DFT results

Crystal; Space group; Theory; Result
Cu2MgAlSe4; I-42m; r2SCAN; "Al–Se nearest-neighbor distance 2.40 Å; Cu–Se nearest-neighbor distance 2.41 Å; Mg–Se nearest-neighbor distance 2.56 Å"
CsAuC2; P4/mmm; r2SCAN; "d_NN(C–C) 1.24 Å; Au–C nearest-neighbor distance 1.98 Å; Cs–C nearest-neighbor distance 3.44 Å"
ScCuZn₁₁; C2/m; r2SCAN; "real part of the dielectric constant at a wavelength of 633 nm -1.8; imaginary permittivity ε″ at 633 nm 25"
Y3SnTe2; Immm; r²SCAN+rVV10; "elastic constant C44 25.3 GPa; elastic constant C55 66.3 GPa; elastic constant C66 25.5 GPa"